- FeB-type zirconium monosilicide: DFT (r2SCAN) electron-phonon resistivity at 300 K 19.8 μΩ·cm; vs experiment: resistivity 49.4 μΩ cm (B27)